* single Cl atom inserted into amorphous TaN, in one cell, at the most stable site, with nearby atoms Ta 2.48, Ta 2.49, Ta 2.50, N 2.71, N 2.79, N 2.81, Ta 3.02 Å away, without zero-point energy: PBEsol on rescaled r2SCAN geometries (remark: not checked against measurements; a most stable site has a host atom moved to another place, and a lower one may have been missed; a learned potential made the glass) solution energy E_sol at the lowest-energy site (per atom, referenced to Cl₂ gas) -1.16 eV
* Cu2O(100) with 5.6 bridging OH per nm² (a model of copper's native oxide), reaction Ru(PhEt)(Et-chd) → Ru(PhEt)* + Et-chd (Ru(PhEt)(Et-chd) = (1-ethyl-1,4-cyclohexadiene)(ethylbenzene)ruthenium), 1.43 nm² cell: HSE06-D3(BJ)//r2SCAN+rVV10 (remark: not checked against measurements) net reaction energy with reactants and products at infinite separation 1.03 eV
* TiCl₄/GaN(101̄0) adsorption system with a bare substrate, intact molecule, surface coverage 1.01 nm^-2: r2SCAN+rVV10 (remark: not checked against measurements; partly dissociated, with a bond stretched by over 18%) energy of adsorption, negative when adsorption is favorable -3.51 eV
* otherwise H-covered Si(001)-(2×1) with SB steps (rebonded), reaction SiH2Cl2(g) → SiH2Cl* + Cl* (dissociative adsorption) at the two atoms of the upper terrace's last dimer (bare Si and bare Si), 4.73 nm² simulation cell: HSE06-D3(BJ)//r2SCAN+rVV10 (remark: not checked against measurements) pre-reaction adsorption energy, negative when bound -0.44 eV, reaction energy from separated reactants to product -2.45 eV
* the aqueous equilibrium [Ti(C2H4NO2)(OH)3(H2O)] + C2H5NO2 ⇌ [Ti(C2H4NO2)2(OH)2] + 2 H2O, ligand, in any protonation state: glycinate: ωB97M-V/C-PCM//B3LYP-D4 with no outer waters (remark: not checked against measurements, and ωB97M-V/SMD's mean absolute error on binding constants is 8.1 log units) logarithm of the equilibrium constant (log_10 K) at 25 °C 5.9
* gas-phase reaction Rh(iPr-amd)(chd) → Rh(iPr-amd) + chd, chd: 1,3-cyclohexadiene, iPr-amd: N,N'-diisopropylacetamidinato: PBE0-D3(BJ) (remark: not checked against measurements; a ground state's spin is unsure) BDE_298 315.8 kJ mol⁻¹, ΔS(298 K, 1 bar) for the reaction 200 J/(mol K)
* beta-gallium sesquioxide, oxygen monovacancy (V_O), O site (CN = 3, shared by two Ga tetrahedra), charge-neutral, 1x10^20 defects per cm³, mean over crystal directions: HSE06 (partly with r2SCAN force constants) + T-matrix and Boltzmann transport (remark: the same calculation in r2SCAN missed its lab check; probably a little high, from the phonon mesh; a lower structure may have been missed; this charge state may not be the stable one) phonon thermal conductivity degradation (T = 300 K) 9.2 %, defect contribution to the thermal resistivity at 300 K 6.2 m K/kW
* one Hf atom on a perfect GaS monolayer without a substrate: HSE06+rVV10 on r2SCAN+rVV10 geometries (remark: not checked against measurements; a trap on the path costs more to leave; the highest hop lies on one face, not in the crossing) energy barrier for passing through the monolayer from the landing site 0.04 eV
* interstitial H in amorphous InGaZnO4 of low density (5.53 g/cm³): DD-PBE0 + transition-state theory with r2SCAN prefactors (remark: a learned potential made the glass; the activation energy is too high, to judge by measurements) sample-to-sample spread (σ) of the diffusion activation energy Ea, q = +1, over 100–400 °C 0.12 eV
* MoSi₂(s) formation via MoF₆(g) + 7/4 Si₂H₆(g) → MoSi₂(s) + 3/2 SiF₄(g) + 21/4 H₂(g): rev-vdW-DF2 (remark: this method missed its lab check, putting depositions too far uphill) ΔEel for the reaction -8.30 eV, ΔrG at 200 °C, pi = 1 bar for every gas -10.28 eV, ΔrG at 300 °C, pi = 1 bar for every gas -10.65 eV, ΔrG at 400 °C, pi = 1 bar for every gas -11.03 eV
* aqueous cleavage of the Si-H bond of Si(OSiH3)3-H (a cluster model of silicon's native oxide) by HF with acetic acid, 3 additional explicit water molecules, 1 M preassociated etchant, associative pathway: PBE0-D3(BJ)/SMD//B3LYP-D4 (remark: this method missed its lab check) reactant-complex free energy at 25 °C, referenced to the free reactants 33.5 kJ mol⁻¹, G(TS1) − G(separated reactants) for Si–F formation at 25 °C 63.8 kJ mol⁻¹, Gibbs free energy change for forming the intermediate adduct from the separated reactants at 25 °C 53.7 kJ mol⁻¹, Gibbs free energy of TS2 (Si–H bond cleavage with H transfer) relative to the separated reactants at 25 °C 76.9 kJ mol⁻¹, G(product complex) − G(separated reactants) at 25 °C -56.6 kJ mol⁻¹
* S⁻ formation from gas-phase MoS by electron attachment with loss of atomic Mo: CCSD(T)//ωB97X-D3(BJ) (remark: not checked against measurements) thermochemical threshold Eth(0 K) 1.70 eV
* gas-phase ion-pair formation e⁻ + V(OiPr) → V⁺ + OiPr⁻ + e⁻: ωB97M-V//ωB97X-D3(BJ) (remark: not checked against measurements) thermochemical threshold Eth(0 K) 8.68 eV
* AlPt (space group #198), freestanding NW (wire axis ∥ [100], D = 0.87 nm), modeled as a periodic Al₁₀Pt₁₀ cell of 20 atoms: RPBE on rescaled r2SCAN geometries (remark: not checked against measurements) per-atom excess energy E_exc vs. bulk (0 K) 0.642 eV/atom, energy relative to bulk, normalised to the nominal surface area (T = 0 K) 1.50 J/m^2
* gaseous SnF(dmamp)⁺, doublet, cation of: (1-dimethylamino-2-methyl-2-propoxo)fluorotin: ωB97X-D3(BJ) tin–fluorine distance 1.904 Å, tin–oxygen distance 1.953 Å, tin–nitrogen distance 2.224 Å, F-Sn-N bond angle 100 °, F-Sn-O bond angle 110 °, N-Sn-O bond angle 85 °
* reaction of SiH₃N(CH₃)₂ with SiH₂Cl₂ to form CH₃N(CH₃)SiH₂SiHCl₂ and H₂ in the gas phase: PW6B95-D3(BJ)//ωB97X-D3(BJ) (remark: not checked against measurements) activation enthalpy ΔH‡ at 298 K for the singlet pathway from isolated reactants 205.8 kJ mol⁻¹
* ZrO₂:La,Gd (antipolar Pbca, La = 6.25% of cations, Gd = 6.25% of cations, compensating V_O = 3.12% of O sites), σ = 0, single SQS configuration, Zr₂₈La₂Gd₂O₆₂: PBEsol (remark: not checked against measurements; the polar phase is strongly distorted) ΔE vs. Pca2_1 2.3 meV per formula unit
* electron-attachment-induced fragmentation of vapor-phase AlCl₂Br into AlCl₂⁻ and neutral Br: PBE0-D3(BJ)//ωB97X-D3(BJ) (remark: not checked against measurements) thermochemical threshold Eth(0 K) 1.92 eV
* GaN (wurtzite), Mg content 25% and Ge content 25% of cation sites, σ = 0, single SQS configuration, Ga₂₄Mg₁₂Ge₁₂N₄₈: r2SCAN+rVV10 mean Ga charge state from Bader partitioning, positive for electron loss 1.66 e, mean Mg charge state from Bader partitioning, positive for electron loss 1.70 e, mean Ge charge state from Bader partitioning, positive for electron loss 2.05 e, mean N charge state from Bader partitioning, positive for electron loss -1.77 e
* OH-terminated amorphous HfO₂ (6.7 OH nm⁻²), O atom (bonded to C and Si; O-C 1.41 Å, O-Si 1.68 Å) of intact adsorbed Si(OEt)4, surface concentration Γ = 0.84 nm⁻²: r2SCAN ΔSCF on r2SCAN+rVV10 geometries (remark: not checked against measurements; one small patch, and a learned potential made the glass; a bond of the surface opens) O 1s binding energy shift vs. O bound to C and Si in gaseous Si(OEt)4 -1.12 eV, initial-state part of the O 1s shift (relative to O bonded to C and Si in gaseous Si(OEt)4) -0.18 eV, final-state (screening) part of the O 1s shift (relative to O bonded to C and Si in gaseous Si(OEt)4) -0.94 eV
* Ti(NH₂)(HI)I₃ adsorbed on the N/Ti termination of TiN(100): rev-vdW-DF2 (remark: a pose with a barely broken bond is lower; some starts fell apart, so it may be short-lived) minimum adsorbate–surface Ti–N distance 2.12 Å, d_min(Ti_ads-Ti_surf) 3.00 Å, minimum adsorbate–surface I–Ti distance 2.83 Å, minimum adsorbate–surface N–Ti distance 2.12 Å, max. Ti-I bond length (adsorbate) 3.03 Å, I–H bond distance in the adsorbate 1.66 Å
* adsorbed atomic Mo on the Al-terminated surface of (001)-oriented C2/m Al₈Mo₃, ideally cut slab, termination of lowest surface energy, bulk cell with β = 101°: RPBE (remark: not checked against measurements; uses lower magnetic states in which it wasn't relaxed) E_f,eff (300 °C, stoichiometric bulk reference) 0.64 eV
* gas-phase dissociative electron attachment e⁻ + SnF4(SMe2) → SnF3(SMe2)⁻ (as loosely held pieces) + F: r2SCAN-D4//ωB97X-D3(BJ) (remark: not checked against measurements) thermochemical threshold Eth(0 K) 1.15 eV
* barium-doped HfO₂ in the polar Pca2_1 phase, Ba on 3.12% of cation sites with compensating V_O on 1.56% of O sites, Hf₃₁BaO₆₃ SQS (one configuration), (111) film strained biaxially by -2%, collective polarization reversal with role reversal of polar and spacer layers: HSE06 on r2SCAN+rVV10 geometries (remark: not checked against measurements) transition-state energy for polarization switching, relative to the initial polar state 50.5 meV per formula unit